Calculated properties

| Compound | System | Method | Remark | Partial charge (Bader) on the reacting silicon at the transition state [e] | Partial charge (Bader) on the reacting oxygen at the transition state [e] | Partial charge (Bader) on the reacting carbon at the transition state [e] |
|---|---|---|---|---|---|---|
| α-cristobalite SiO2(101) with 4.9 single silanols per nm² | etch step (*O)3SiF + CF2(g) → (*O)2SiF-CF2-*O (CF2 inserting into the Si-O back bond), 1.63 nm² cell | r2SCAN+rVV10 | charges from the smooth valence density | 3.24 | -1.43 | 1.18 |